Q: What does RPBE//r2SCAN+rVV10 give for the etch step (*O)2SiF2 + HBr(g) → (*O)SiBrF2 + *OH (HBr breaking the Si-O back bond; once the site has reacted with 1 HF) on hydroxylated (101) face of α-cristobalite (SiO2) bearing 4.9 Q³ silanols per nm² (1.63 nm² surface cell) (remark: not checked against measurements)?
A: The E_ads of the reactant (negative if bound) is -0.05 eV, the E(product) − E(separated reactants) is 0.75 eV and the relative energy of the product at the best site found (separated reactants as zero) is 0.37 eV.

Task: estimate the HSE06-D3(BJ)//r2SCAN+rVV10 result for the reaction GeH4(g) → GeH3* + H* (dissociative adsorption) at two neighbouring rebonded atoms at a step's foot (bare Si and bare Si) on stepped silicon (001)-(2×1) surface, rebonded SB edge structure, all other surface sites capped by H (4.73 nm² surface cell) (remark: not checked against measurements).
Answer: reactant adsorption energy (negative if bound) -0.27 eV and energy change from the separated reactants to the product, at the best site located -2.75 eV